Computed values

| Crystal | Space group | Method | Result |
|---|---|---|---|
| TmTl3 | Pm-3m | r²SCAN | optical dielectric constant (real part, 633 nm) -22; ε″(633 nm) 16 |
| C12H21NO | P-1, No. 2 | r2SCAN+rVV10 | N quadrupolar coupling constant CQ (absolute value) 3.58 MHz; N NQR frequency ν_NQR (highest line) 2.72 MHz |
| BaRhZnIn | R3m | r²SCAN | ΔEf -0.4 eV atom⁻¹ |
| La3 Ni2 Pt6 Rh1 | R-3m, No. 166 | r²SCAN | elastic constant C11 265 GPa; elastic constant C12 133 GPa; elastic constant C13 105 GPa; elastic constant C33 253 GPa; elastic constant C44 53.0 GPa; elastic constant C14 10.9 GPa |
| F18 P2 Pb1 Xe3 | C2/m, No. 12 | r2SCAN+rVV10 shifted to the HSE06 gap | E_onset (direct absorption, α = 1/μm) 4.41 eV; theoretical E_onset − Eg 0.01 eV; E_onset (direct absorption, α = 10/μm) 4.63 eV; direct absorption coefficient at 589 nm 0.00 per μm; theoretical maximum power conversion efficiency of a 0.5 μm thick solar cell from direct absorption 0.0 % |
| La10 Mg1 O30 Ti7 | P3, No. 143 | r²SCAN | ΔEf -3.6 eV atom⁻¹ |
| double perovskite NaPr2IrO6 | - | r²SCAN | bulk modulus K 123 GPa |
| Sr2PtTiO6 | P21/c | HSE06 | theoretical energy band gap 2.6 eV |